- Cmcm SrSn(111) on I4/mcm KN3(100), fit 2: r²SCAN+rVV10 with HSE06 band edges (remark: this method failed a lab check: a barrier's change between two metals on one substrate) φBn 1.91 eV, φBp 3.61 eV
- Ge(001) contacted by Er₅Si₃: r²SCAN with HSE06 band edges (remark: 4f levels left out) φBn 0.264 eV, φBp 0.389 eV